DFT results

According to HSE06 hybrid DFT, As replacing Si adjacent to the F interstitial in α-quartz SiO2 [#154] (charge -1, spin 1/2, about C1 symmetry, nucleus: O with 2 Si at 1.61 to 1.63 Å, 4.24 Å from the atom with the most spin) (remark: this charge is never the stable one) has a Fermi contact hyperfine coupling a_iso of ¹⁷O of -4.20 MHz, an anisotropic part b of the ¹⁷O hyperfine interaction (A∥ = a_iso + 2b) of -2.03 MHz, a ¹⁷O CQ of -4.72 MHz, an asymmetry parameter η of 0.41, an atomic spin population (Voronoi partitioning) of 0.011 electrons and an atomic s spin population ρs (PAW sphere) of 0.001 electrons.